r2SCAN predicts that GdFe4B (P6/mmm, no. 191) has a G-modulus of 85.0 GPa, a Young's modulus (Y) of 213 GPa, a Poisson's ratio σ of 0.26, a mass density of 8.18 g/cm^3, a bulk modulus (K) of 145 GPa and a universal anisotropy index (5G_V/GR + KV/KR − 6) of 0.01.
r2SCAN predicts that CrSn3(PO4)6 (R3) has a G-modulus of 37.7 GPa, a Young's modulus (Y) of 93.7 GPa, a Poisson's ratio σ of 0.24, a mass density of 3.58 g/cm^3, a bulk modulus (K) of 60.6 GPa and a universal anisotropy index (5G_V/GR + KV/KR − 6) of 0.50.